DFT results

Task: estimate the PBE0-D3(BJ) on r²SCAN+rVV10 geometries result for one H2O molecule in SiO2 with an amorphous structure (bottleneck geometry for a single cell: centre to nearest atom of the empty glass 2.48 Å, shortest guest–glass separation H···O 1.86 Å) (remark: the same calculation in r2SCAN+rVV10 missed its lab check on average over such films; a learned potential made the glass; the gas only turns or shifts at the saddle; the barrier is only a lower bound for its path; one of the path's saddles is unconfirmed, so the barrier may be too low; the top is approximate, as no saddle converged).
Answer: activation energy for permeation, from the gas phase to the top of the easiest path through the glass -0.15 eV and Ea for diffusion (highest transition state on the easiest route through the glass vs. the most stable site) 0.28 eV